formula & case & functional & remark & result \\
\hline
tetragonal GeO₂(101) with a cubic YIr₂(111) overlayer & - & r²SCAN+rVV10 with HSE06 band edges & this method failed a lab check: a barrier's change between two metals on one substrate & electron barrier 0.58 eV; hole barrier 3.17 eV \\
HfO₂(001) (baddeleyite structure) with a Rh(111) overlayer & - & r²SCAN+rVV10 with HSE06 band edges & - & electron barrier 2.16 eV \\
β-TeO₃(101̄1) with an orthorhombic Nb₂C(100) overlayer & - & r²SCAN+rVV10 with HSE06 band edges & this method failed a lab check: a barrier's change between two metals on one substrate & electron barrier -0.31 eV; hole barrier 3.46 eV \\
Lu₃Si₅ on a diamond(111) substrate & - & r²SCAN with HSE06 band edges & this method failed its lab check & electron barrier 4.19 eV; hole barrier 1.11 eV \\
cubic ScNiSb(110) with a TaN(101̄0) (P6̄m2) overlayer & - & r²SCAN+rVV10 with HSE06 band edges & this method failed a lab check: a barrier's change between two metals on one substrate & electron barrier 0.20 eV; hole barrier 0.16 eV \\
Pd(111) on Si2N2O(010) (sinoite structure) & - & r²SCAN+rVV10 with HSE06 band edges & - & electron barrier 4.57 eV \\
Au/β-Ga₂O₃ junction, Au(001) on β-Ga₂O₃(100), with Si_Ga at the interface & at a coverage of 2.83 × 10¹⁴ atoms cm⁻² & HSE06 & the Fermi level reaches a band edge; a lone dopant may differ; an idealized interface; the same calculation in r2SCAN failed its lab check on Si and Ge & electron barrier -0.01 eV; hole barrier 4.19 eV \\
YNi5 on 4H-SiC(000-1) & - & r²SCAN with HSE06 band edges & this method failed its lab check & electron barrier 1.14 eV; hole barrier 1.99 eV \\
KCl(001) (rock salt structure) with an Al(001) overlayer & - & r²SCAN+rVV10 with HSE06 band edges & - & electron barrier 2.97 eV \\
ScRh on 3C-SiC(110) & - & r²SCAN with HSE06 band edges & this method failed its lab check & electron barrier -0.02 eV; hole barrier 2.24 eV \\
tetragonal AlInP₂(100) [zincblende (110)] with a TiSi₂(111) (Fddd) overlayer & - & r²SCAN+rVV10 with HSE06 band edges & this method failed a lab check: a barrier's change between two metals on one substrate & electron barrier 0.86 eV; hole barrier 1.32 eV \\
a-Sc₂Zr₂O₇/monolayer WSe₂ interface & - & r²SCAN with hybrid band edges & a learned potential made the glass; this method failed its lab check & electron barrier 1.65 eV; hole barrier 2.384 eV \\